Compound	Space group	Theory	Remark	Result
Mn$_8$Si	No. 42	DFT-r2SCAN	-	highest magnetic moment on any atom 3.62 Bohr magnetons; saturation magnetization 0.51 T; abs(P(E$_F$)) 1 %
GdMgCu$_4$	No. 216	DFT-r2SCAN	-	highest magnetic moment on any atom 7.12 Bohr magnetons; saturation magnetization 0.00 T; abs(P(E$_F$)) 0.00 %; E(lowest non-FM order) − E(FM) -22 meV per magnetic atom
CuCrP$_2$S$_6$ (copper chromium thiophosphate)	No. 14	r2SCAN+rVV10	the magnetic order is undecided	highest magnetic moment on any atom 2.76 Bohr magnetons; saturation magnetization 0.00 T; E(lowest non-FM order) − E(FM) 0.0 meV per magnetic atom
MgMo2O4	Fd-3m	DFT-r2SCAN	-	highest magnetic moment on any atom 1.46 Bohr magnetons; saturation magnetization 0.00 T; E(lowest non-FM order) − E(FM) -474 meV per magnetic atom
MnFePd$_5$Cd	No. 123	DFT-r2SCAN	-	highest magnetic moment on any atom 4.23 Bohr magnetons; saturation magnetization 0.00 T; abs(P(E$_F$)) 0.00 %; E(lowest non-FM order) − E(FM) -15 meV per magnetic atom
Ba$_2$MoO$_4$	No. 139	r2SCAN+rVV10	-	highest magnetic moment on any atom 0.89 Bohr magnetons; saturation magnetization 0.00 T; abs(P(E$_F$)) 0.00 %; E(lowest non-FM order) − E(FM) -61 meV per magnetic atom
Y$_6$Bi$_{17}$VO$_{36}$	No. 1	DFT-r2SCAN	the magnetic order is undecided	highest magnetic moment on any atom 1.49 Bohr magnetons; saturation magnetization 0.02 T; E(lowest non-FM order) − E(FM) 0.0 meV per magnetic atom
Sc$_3$CoGe$_2$	No. 62	DFT-r2SCAN	the magnetic order is undecided	highest magnetic moment on any atom 0.99 Bohr magnetons; saturation magnetization 0.02 T; abs(P(E$_F$)) 17 %; E(lowest non-FM order) − E(FM) 1 meV per magnetic atom